Simulation summary

r²SCAN predicts that an O atom (bonded to 3 In; 3.68 Å from the defect) at interstitial H (charge +1; as a hydroxyl; nearest metals Zn at 2.3 Å, In at 2.6 Å, In at 2.7 Å, In at 2.8 Å and In at 3.0 Å) in amorphous In-Zn mixed oxide with a molar In-to-Zn ratio of 2:1 (remark: such values missed their lab check; a learned potential made the glass) has a ¹⁷O quadrupole coupling constant (C_Q) of 3.52 MHz and an asymmetry parameter η of the electric field gradient tensor of 0.61.